Simulation summary

Formula; Space group; System; Theory; Result
MgIrRuCoC; Pmmm, no. 47; 1 + 1 superlattice; r2SCAN; cell volume per atom 12.3 Å³ per atom
Eu2Li2Te2HF; P2_1/m, no. 11; 2 + 2 superlattice; PBEsol0; magnetic moment 1.75 μB/atom